Simulation summary

We ran PBEsol+DMFT on the Pt-Ni compound Pt5Ni2 [I4/mmm] (ε_[110] = +1.5%, uniaxial) and found that its largest long-lived d-shell local moment in the paramagnetic state is 0.347 μ_B, its largest instantaneous d-electron local moment is 1.041 μ_B and its QP mass enhancement is 1.411. We ran r2SCAN+SOC on the Ag-Cr-Rh compound AgCrRh2 [P4/mmm] (lattice fixed to that of MgCrRh2) and found that its magnetization M is 0.59 μB per atom.